Simulation summary

monoclinic HfO2 in P21/c, interstitial Ir, charge +2, spin 1/2, about Ci symmetry, nucleus: Hf with 7 O at 2.04 to 2.23 Å, 7.03 Å from the atom with the most spin, mean of 2 alike
functional: r²SCAN on HSE06 geometries
net spin on the atom (in its Voronoi cell): 0.000 electrons

4H-CSi, substitutional Be on the C site, 4H polytype, charge -1, spin 1/2, on the quasi-cubic site of C, about Cs symmetry, nucleus: Si with 4 C at 1.88 to 1.90 Å, 4.76 Å from the atom with the most spin, mean of 2 alike
functional: hybrid DFT (HSE06)
net spin on the atom (in its Voronoi cell): 0.013 electrons
net p spin on the atom (in its PAW sphere): 0.006 electrons
net d spin on the atom (in its PAW sphere): 0.004 electrons